First-principles data

| Compound | Space group | System | experiment | Functional | Remark | Result |
|---|---|---|---|---|---|---|
| InTe (indium monotelluride) | No. 194 | temperature: 600, bands: hse06, carriers: holes, doping: 19 | - | AMSET without the carriers' screening of phonons (r2SCAN's bands fitted to HSE06's, with spin-orbit coupling) | - | share of polar phonons in the pure crystal's scattering of holes at 600 K 88 %; rate at which polar phonons scatter holes in the pure crystal at 600 K 70.9 per ps; Seebeck coefficient with 10¹⁹ holes per cm³ at 600 K by AMSET 269 μV/K |
| Pr<sub>2</sub>Ni<sub>2</sub>O<sub>7</sub> | No. 227 | - | - | r2SCAN | - | formation energy -2.03 eV per atom |
| YFe<sub>2</sub>B<sub>2</sub> | No. 139 | - | - | r2SCAN | - | shear modulus 87 GPa; Young's modulus 217 GPa |
| Ga (gallium) | No. 58 | - | Ga (Cmce): density = 5.904 g/cm³ (near STP), cohesive energy = 66 kcal/mol (298 K, heat of sublimation) | r2SCAN | - | density 6.01 g/cm³; energy above competing phases 99 meV/atom; cohesive energy 2.74 eV/atom; states at Fermi level 0.31 per eV per atom |
| Mg4VO5 | R-3m | temperature: 300 | - | r2SCAN+U | - | share of the heat-carrying phonons' scattering that is by four-phonon collisions at 300 K by the Boltzmann equation in r2SCAN+U 8.4 %; free path beyond which half of the heat is carried at 300 K by the Boltzmann equation in r2SCAN+U 25.8 nm; rise in the lattice thermal conductivity in r2SCAN+U at 300 K with one isotope of each element 9.2 % |
| MgIn<sub>6</sub>Te<sub>7</sub> | No. 148 | - | - | r2SCAN | - | bulk modulus 46 GPa |
| Cs2RbKHf2Mo2N8 | P21 | - | - | HSE06 | - | volume 20.4 Å³ per atom |
| BiCuSe<sub>2</sub> | No. 166 | - | BiCuSe2 (phase not stated): formation enthalpy = -105.9 kJ/mol, or -0.2744 eV/atom (298 K, EMF) | r2SCANh | - | formation energy -0.23 eV per atom |
| (11-20)-oriented Y<sub>4</sub>Ni<sub>3</sub>ZrO<sub>14</sub> surface | No. 166 | NSP calculation | - | r2SCAN+U | - | surface energy 1.95 J/m² |
| CuGaWMo<sub>2</sub>O<sub>8</sub> | No. 36 | - | - | r2SCAN | - | bulk modulus 212 GPa |
| Pd<sub>2</sub>PtGe<sub>6</sub> | No. 127 | NSP calculation | - | r2SCAN | - | formation energy -0.18 eV per atom |
| AcB<sub>4</sub> | No. 127 | - | - | r2SCAN | - | density 7.46 g/cm³; energy above competing phases 88 meV/atom; cohesive energy 6.14 eV/atom; states at Fermi level 0.11 per eV per atom |
| Sn<sub>3</sub>As<sub>4</sub> | No. 215 | temperature: 900, bands: hse06, carriers: electrons, doping: 19 | - | r2SCAN's bands fitted to HSE06's (with spin-orbit coupling) | - | band gap of the bands used, in HSE06 with spin-orbit coupling 1.02 eV |
| CsLu<sub>4</sub>Ga<sub>3</sub>Sn<sub>2</sub>O<sub>15</sub> | No. 143 | - | - | r2SCANh | - | net magnetic moment 0.00 μB per atom |
| Cu2HgTiS4 | P-42m | temperature: 300 | - | Boltzmann equation in r2SCAN | - | mean lattice thermal conductivity at 300 K by the Boltzmann equation in r2SCAN 1.11 W/(m K); lattice thermal conductivity in r2SCAN at 300 K in the worst direction 0.98 W/(m K); ratio of the lattice thermal conductivity in r2SCAN at 300 K in the best direction to that in the worst 1.2; mean width of the phonons, as a share of their frequency, in r2SCAN at 300 K 5.0 %; share of the lattice thermal conductivity that is tunnelling between modes at 300 K by the Boltzmann equation in r2SCAN 8.05 % |
| (301)-oriented Zn<sub>3</sub>Be<sub>2</sub>S<sub>5</sub> surface | No. 4 | - | - | r2SCAN | - | surface energy 0.53 J/m² |
| BaMg<sub>3</sub>GeN<sub>4</sub> | No. 8 | gap: HSE06, wavelength: 193, period: 100, width: 30, height: 150 | - | an index that was given by hand | with an index that was given by hand | wire-grid extinction ratio at 193 nm 62.2 dB; wire-grid transmittance at 193 nm 28 %; film's refractive index n at 193 nm 2.20; film's extinction coefficient k at 193 nm 1.17 |
| HfZrN2 | R-3m | spin-orbit: if heavy | - | the bands' velocities (r2SCAN, with PBEsol's spin-orbit correction) | - | plasma energy in r2SCAN, with any correction for spin-orbit coupling 7.79 eV |
| Zn3GaAl3 | R-3 | spin-orbit: if heavy | - | r2SCAN | - | logarithmic mean energy of the phonons that couple in r2SCAN, with any correction for spin-orbit coupling 14.8 meV; London penetration depth without defects in r2SCAN, with any correction for spin-orbit coupling 25 nm; coherence length without defects in r2SCAN, with any correction for spin-orbit coupling 550 nm; spread of the superconducting gap over the Fermi surface in r2SCAN, with any correction for spin-orbit coupling 25 %; product of λ and the phonons' mean square energy in r2SCAN, with any correction for spin-orbit coupling 235 meV² |
| 2H-tungsten ditelluride | - | temperature: 900, bands: hse06, carriers: electrons, doping: 19 | - | perturbation theory (r2SCAN) | - | electronic permittivity, as AMSET was given it 14.4 |
| TiTaO<sub>3</sub>N | No. 14 | - | - | r2SCANh | - | theoretical band gap 3.27 eV |
| Cu4TiSe4 | R3m | temperature: 900, bands: hse06, carriers: electrons, doping: 19 | - | AMSET without the carriers' screening of phonons (r2SCAN's bands fitted to HSE06's, with spin-orbit coupling) | - | mobility of electrons at 900 K by AMSET 109 cm²/(V s); mobility of electrons at 900 K by AMSET along the second-best axis 94 cm²/(V s); share of polar phonons in the pure crystal's scattering of electrons at 900 K 93 %; rate at which polar phonons scatter electrons in the pure crystal at 900 K 46.9 per ps; mobility with 10¹⁹ electrons per cm³ at 900 K by AMSET 88 cm²/(V s); conductivity with 10¹⁹ electrons per cm³ at 900 K by AMSET 141 S/cm |
| Al<sub>2</sub>BiSb<sub>2</sub> | No. 156 | - | - | r2SCAN | - | density 5.43 g/cm³; energy above competing phases 16 meV/atom; cohesive energy 3.11 eV/atom; states at Fermi level 0.08 per eV per atom |
| SrPtPH | P213 | - | - | r2SCAN+rVV10 | - | net magnetic moment 0.00 μB per atom |
| BeI<sub>2</sub> (beryllium iodide) | No. 33 | - | - | r2SCAN | - | shear modulus 2 GPa; Young's modulus 4 GPa |
| Re<sub>3</sub>Ru<sub>2</sub>OsB<sub>9</sub> | No. 156 | - | - | r2SCAN | - | volume 9.5 Å³ per atom |
| Zn2MnS3 | Imm2 | - | - | r2SCAN | - | density 3.86 g/cm³; energy above competing phases 13 meV/atom; cohesive energy 3.51 eV/atom |
| MgVO<sub>2</sub> | No. 227 | - | - | r2SCAN+U | - | volume 9.7 Å³ per atom |
| MoSi2 | P6222 | - | - | DD-r2SCANH with spin-orbit coupling | - | excess of the least direct gap over the band gap by DD-r2SCANH 0.14 eV |
| ThRu<sub>2</sub>B<sub>2</sub> | No. 70 | - | - | r2SCAN | - | formation energy -0.64 eV per atom |
| TlBi(CO3)2 | P21 | - | - | HSE06 with spin-orbit coupling | - | band gap with spin-orbit coupling in HSE06 3.73 eV; spin splitting at the valence edge in HSE06 1 meV; linear coefficient of the valence edge's spin splitting in HSE06 0.04 eV Å; share of Rashba's pattern in the valence edge's spins in HSE06 0.00 %; spin splitting at the conduction edge in HSE06 394 meV; valley splitting of the valence edge in HSE06 0.000 meV |
| SrAcGaTiO6 | F-43m | - | - | PBE0 | - | electronic permittivity 4.46; lowest optical vibration at Γ -80 cm⁻¹; highest vibration at Γ, with the longitudinal shift 813 cm⁻¹ |